(001)-oriented Zr<sub>2</sub>Ti<sub>2</sub>C<sub>3</sub> surface [No. 12], 10.5 Å film by DFT-r2SCAN => mean NN distance 2.134 Å, film thickness (nucleus to nucleus) 8.800 Å, separation of the closest pair of atoms 2.027 Å
D022 tantalum trialuminide [No. 139], tin-for-tantalum substitution, 1 in 9 by optB88-vdW => DOS within ~0.4 eV of E<sub>F</sub> 0.299 states/eV per atom
In<sub>2</sub>SnS [No. 122] by r2SCAN+D3(BJ)+SOC => calculated energy gap between occupied and unoccupied states 0.000 eV
Cu<sub>3</sub>NbS<sub>2</sub>Te<sub>2</sub> [No. 35], selenium-for-sulfur substitution, 1 in 8 by DFT-HSE06 => calculated largest eigenvalue gap in the neighborhood of the Fermi level 1.762 eV, calculated energy gap between occupied and unoccupied states 1.762 eV
(11-20)-oriented SrNiF<sub>6</sub> surface [No. 166], 10.7 Å film by HISS => calculated bandgap 4.61 eV
C14 Laves phase ScTc2 [P63/mmc], (10-10) surface, 13.5 Å film by DFT-HSE06 => DOS within ~0.2 eV of E<sub>F</sub> 0.620 states/eV per atom
BaRhAl6 [P4/mmm], neutral Rh vacancy, 32-atom cell, from the pure elements by DFT-PBEsol => E<sub>form</sub> 3.22 eV
In<sub>5</sub>PAs<sub>4</sub> [No. 139] by r2SCAN+SOC => calculated bandgap 0.00 eV
(110)-oriented TiTaMoAl surface [No. 99], 11.5 Å film by r2SCAN+SOC => DOS within ~0.2 eV of E<sub>F</sub> 0.702 states/eV per atom
Zr<sub>2</sub>CoPt<sub>3</sub>Si<sub>4</sub> [No. 115], neutral zirconium vacancy, 40-atom cell, from the pure elements by AM05 (remark: doubtful: it includes the strain energy of another functional's geometry) => E<sub>form</sub> 4.31 eV
Co<sub>8</sub>Ni<sub>3</sub> [No. 12] by DFT-r2SCAN => net magnetic moment μ 1.52 Bohr magnetons per atom
epsilon-Fe<sub>5</sub>Al<sub>8</sub>, cobalt-for-aluminum substitution (11-fold site), 1 in 16 by DFT-HSE06 => DOS within ~0.4 eV of E<sub>F</sub> 0.292 states/eV per atom, spin polarisation of the electronic states near the Fermi level -24.29 %, total magnetic moment per cell 22.04 μ_B, largest local spin magnetic moment μ<sub>spin</sub> 2.842 μ_B
L12 Pt<sub>3</sub>Ag [No. 221], magnesium-for-platinum substitution, 1 in 24 by DFT-HSE06 (remark: doubtful) => substitutional energy -2.03 eV
ScTi2N2 [Immm], (010) surface, 6.2 Å film by DFT-HSE06 (remark: doubtful: it includes the strain energy of another functional's geometry) => surface energy 1.81 J m⁻²
(001)-oriented Pd<sub>4</sub>Au<sub>5</sub> surface [No. 71], 11.9 Å film by DFT-PBEsol => work function Φ 5.28 eV
Ti<sub>4</sub>InC<sub>2</sub>P [No. 187], scandium-for-titanium substitution (site 2 of 2), 1 in 16 by HISS => DOS within ~0.4 eV of E<sub>F</sub> 0.336 states/eV per atom
CaIrP [I41md], (100) surface, 8.3 Å film by DFT-r2SCAN => work function Φ 3.27 eV
Sr2Mg5Si3 [P4mm], neutral Si-on-Mg antisite (8-fold site), 30-atom cell, from the pure elements by DFT-HSE06 (remark: doubtful: it includes the strain energy of another functional's geometry) => E<sub>form</sub> 0.60 eV
Cu2AlTeSe2 [Cmc21], (100) surface, 11.8 Å film by DFT-r2SCAN => surface energy 0.34 J m⁻²
alpha-PbO2-type tin(IV) oxide [No. 60], calcium-for-tin substitution, 1 in 8 by AM05 => total magnetic moment per cell 2 μ_B, largest local spin magnetic moment μ<sub>spin</sub> 0.365 μ_B
InAlPo<sub>2</sub> [No. 140] by DFT-PBEsol => Hill shear modulus 17.42 GPa, Young's modulus (Voigt–Reuss–Hill average) 43.66 GPa, second-order elastic constant C<sub>11</sub> 42.77 GPa, second-order elastic constant C<sub>12</sub> 18.22 GPa, second-order elastic constant C<sub>13</sub> 20.53 GPa, second-order elastic constant C<sub>33</sub> 66.94 GPa
W<sub>4</sub>MoS<sub>6</sub>Te<sub>4</sub> [No. 8], atomically thin sheet, 1 layer by DFT (LDA) => hole conductivity effective mass (directional harmonic mean) 5.069 m_e
(100)-oriented Li<sub>2</sub>SrGeS<sub>4</sub> surface [No. 121], 9.8 Å film by DFT-r2SCAN => electron affinity (EA) 3.94 eV
CoI<sub>3</sub> [No. 148], atomically thin sheet, 1 layer by rVV10 => formation energy per atom -0.42 eV/atom